[PBE+U] V4Nb3TaO20 (Pm): largest spin moment on one atom = 0.000 μB
[DFT-LDA] HgMgTm4S8 (F-43m), in the Tm4CdHgS8 lattice: largest spin moment on one atom = 1.595 μB
[PBE+U] Li5Co2Mn5O12 (C2): largest spin moment on one atom = 4.480 μB
[HSE06 hybrid DFT] Ba2AsVO6 (Pm), on the lattice of Ba2SbVO6 (remark: doubtful: the k-mesh, or the interpolation on it, may be too coarse): largest spin moment on one atom = 0.519 μB